SnGeTe$_{2}$ (space group Cm) | HSE06@PBE (remark: doubtful: the step to a band edge, which was taken from another method's bands, may not hold here) | calculated band gap E$_{g}$ 0.4 eV
HfZrO4 (space group P21/m), (010) surface, 7.1 Å film | DFT-PBE (remark: doubtful: it includes the strain energy of another functional's geometry) | γ$_{surf}$ 1.0 J m⁻²
Hf$_{3}$ZrS$_{8}$ (space group C2/m) | PBE+D3(BJ) | lattice parameter a 23.81 Å | cell length b 3.611 Å | unit-cell edge length c 6.245 Å
MnP-type PdSi (space group Pnma), (100) surface, 11.1 Å film | DFT-PBEsol | work function φ 4.9 eV
Cu (space group Fm-3m), Zn substituting for Cu, 1 in 27 | DFT-PBE (remark: doubtful) | D(E) averaged from about 0.4 eV below to about 0.4 eV above E$_{F}$ 0.278 states/eV per atom
In2GaAl2Sb5 (space group R3m) | PET-OMat-S (machine-learned potential) | V/N 33 A^3/atom
Ta$_{2}$VN$_{3}$ (space group P$\bar{6}$2m), (10$\bar{1}$1) facet, 4.8 Å thin film | DFT-PBEsol (remark: doubtful: the gap is so narrow that the bands may be crossed or inverted) | calculated minimum direct band gap 0.175 eV
zinc blende CdS, (110) facet, 10.5 Å thin film | DFT-PBE | mean nearest-neighbor separation 2.515 Å | vertical distance between the film's topmost and bottommost nuclei 8.653 Å | shortest interatomic distance 2.475 Å
Ga$_{3}$As$_{2}$Sb (space group P3m1), sulfur incorporated on the antimony sublattice, substitution level 1/4 | DFT (LDA) | calculated ε(lowest unoccupied) − ε(highest occupied) 0.000 eV
TaNbP4 (space group Cm), (010) surface, 4.9 Å film | PET-OMat-S (machine-learned potential) | γ$_{surf}$ 1.7 J m⁻²
Ba2CaPbNb4O12 (space group I4/mmm) | DFT-PBEsol | ρ 6.825 g cm⁻³ | mean nearest-neighbor separation 2.179 Å | lattice parameter a 5.720 Å | unit-cell edge length c 16.14 Å | average bond length from Ca to its 12 closest atoms 2.826 Å | average bond length from Pb to its 12 closest atoms 2.845 Å
GaAlN$_{2}$ (space group P3m1), (11$\bar{2}$0) facet, 9.5 Å thin film | LAK | ionization potential 6.1 eV